First-principles data

Compound & Space group & System & Theory & Theoretical band gap [eV] \\
\hline
Ga1 N2 Sc1 & P3m1, #156 & - & rSCAN & 2.46 \\
Ir1 Pd3 Ti4 & P4/mmm, #123 & - & WC & 0.00 \\
Zr2GeSiO8 & P3 & +1.5% uniaxial strain along [11-20], other dimensions held & HSE06@PBE & 6.29 \\
Ba2 O6 Sn1 Ti1 & P4/mmm, #123 & - & PBEsol0 & 4.01 \\
Ge1 Sb2 Te4 & R-3m, #166 & +2.4% biaxial strain parallel to (0001), zero out-of-plane strain & PBEsol & 0.00 \\
Nb1 O5 Ta1 & Pmn2$_1$, #31 & +0.8% (001) biaxial strain & PBE & 2.27 \\
Bi1 Cl3 & - & two-dimensional (2D) nanosheet & HSE06 & 4.32 \\
K2HgO2 & I4/mmm & +1% uniaxial strain along [110] & PBE+SOC & 2.00 \\